First-principles data

Rb$_3$LaTm$_2$S$_6$ (C2/m) / r2SCAN+rVV10 / VB1–VB2 splitting: 0.00 eV
Dy4CrGa12 (Im-3m) / r²SCAN / single-crystal elastic constant C11: 145 GPa / single-crystal elastic constant C12: 48.9 GPa / single-crystal elastic constant C44: 52.8 GPa
Tl2AgAlF6 (Fm-3m) / HSE06 / theoretical energy band gap: 4.91 eV
Cs$_3$BaCa$_2$Cl$_9$ (P$\bar{3}$m1) / HSE06 / theoretical energy band gap: 6.46 eV
Sc$_2$Ni$_2$Zn$_3$ (C2/m) / r²SCAN / nearest-neighbour bond length d(Ni–Zn): 2.43 Å / nearest-neighbour bond length d(Sc–Ni): 2.59 Å
Sc$_4$Ru$_7$Si$_6$ (Im$\bar{3}$m) / r²SCAN / absorption cross section per unit volume of a small sphere in water from 400 to 700 nm: 11 μm²/μm³ / absorption cross section per unit volume of a small sphere in water from 700 to 1350 nm: 5.0 μm²/μm³
Fe$_4$Ni$_3$ (P$\bar{1}$) / r²SCAN / Fermi-level density of states: 0.69 per eV per atom
Cr$_3$MnAs$_4$ (P2/m) / r²SCAN / magnetisation μ$_{0M}$: 1.10 T / spin polarisation P(E$_F$): 70 %